Y₂Pt₉Sb (space group P4/mmm, #123) by HSE06 -> DOS within ~0.4 eV of E_F 0.363 states/eV per atom
CaAu₂AgZn₂ (space group P3̄m1, #164), (112̄0) surface plane, film thickness 8.9 Å by r2SCAN+SOC (remark: doubtful) -> DOS within ~0.2 eV of E_F 0.406 states/eV per atom
ZrNbSi₂As₂ (space group P4mm, #99), point defect Siᵢ⁰, relative to the pure elements, supercell of 24 atoms by SevenNet-l3i5 (machine-learned potential) -> E_f 2.24 eV
RuIr (space group P-3m1) by r2SCAN -> cell volume per atom 13.9 Å^3/atom